ordered Rb1.5K1.5TeF (Fmmm) was studied in PBEsol, where its static relative permittivity equals 10.